First-principles data

C9H9Cl2NO (P-1)
functional: r2SCAN+rVV10
G: 4.7 GPa
Young's modulus: 12.5 GPa
Poisson's ratio (μ): 0.32
ρ_calc: 1.53 g/cm³
incompressibility K: 10.7 GPa
elastic anisotropy index Aᵁ: 5.2

Zr₄C₂SbSe (P6̄m2, No. 187)
functional: r²SCAN
G: 77.2 GPa
Young's modulus: 198 GPa
Poisson's ratio (μ): 0.28
ρ_calc: 7.08 g/cm³
incompressibility K: 151 GPa
elastic anisotropy index Aᵁ: 0.71

Ca₄Al₆CrO₁₆ (I4̄, No. 82)
functional: r²SCAN
G: 32.6 GPa
Young's modulus: 86.0 GPa
Poisson's ratio (μ): 0.32
ρ_calc: 2.62 g/cm³
incompressibility K: 78.4 GPa
elastic anisotropy index Aᵁ: 0.35

Ba₂PtGe (R3m, No. 160)
functional: r2SCAN+rVV10
G: 6.6 GPa
Young's modulus: 17.8 GPa
Poisson's ratio (μ): 0.35
ρ_calc: 5.90 g/cm³
incompressibility K: 16.3 GPa
elastic anisotropy index Aᵁ: 11

Ba₆IrPdAu₂ (R3, No. 146)
functional: r²SCAN
G: 9.1 GPa
Young's modulus: 24.2 GPa
Poisson's ratio (μ): 0.33
ρ_calc: 6.13 g/cm³
incompressibility K: 24.1 GPa
elastic anisotropy index Aᵁ: 0.21

Mg2AgGe2 (P4/mbm)
functional: r²SCAN
G: 22.4 GPa
Young's modulus: 60.4 GPa
Poisson's ratio (μ): 0.35
ρ_calc: 5.24 g/cm³
incompressibility K: 67.2 GPa
elastic anisotropy index Aᵁ: 1.2

La₇Bi₃N₂ (I4/mmm, No. 139)
functional: r2SCAN+rVV10
G: 31.6 GPa
Young's modulus: 81.4 GPa
Poisson's ratio (μ): 0.29
ρ_calc: 7.88 g/cm³
incompressibility K: 64.1 GPa
elastic anisotropy index Aᵁ: 0.32

Ti₂Zn₅Al (Pbam, No. 55)
functional: r²SCAN
G: 70.6 GPa
Young's modulus: 176 GPa
Poisson's ratio (μ): 0.24
ρ_calc: 6.37 g/cm³
incompressibility K: 115 GPa
elastic anisotropy index Aᵁ: 0.46